Crystal  Symmetry  Functional  Result
Na3PaU2S6  C2/m  r²SCAN  density of states at the Fermi energy 0.30 per eV per atom
La₂Rh₄Ga₃Ge  P4̄m2  r²SCAN  volume-specific absorption cross-section σ_abs/V of a small sphere in H₂O (400–700 nm) 18 μm²/μm³; volume-specific absorption cross-section σ_abs/V of a small sphere in H₂O (700–1350 nm) 5.5 μm²/μm³
Ca₂Ga₃Al₄Ge  P4̄m2  r²SCAN  dNN(Ga–Al) 2.48 angstrom; dNN(Al–Ge) 2.58 angstrom; dNN(Ca–Al) 3.33 angstrom
CaNi₄Ge  Cmmm  r²SCAN  principal EFG component Vzz at the Ca site 3.09 ×10²¹ V/m²; electric field gradient asymmetry η at the calcium nucleus 0.54; absolute value of the nuclear quadrupole coupling constant of calcium 3.05 MHz; Ca NQR frequency ν_NQR (highest line) 0.634 MHz; principal EFG component Vzz at the Ge site 7.31 ×10²¹ V/m²; electric field gradient asymmetry η at the germanium nucleus 0.34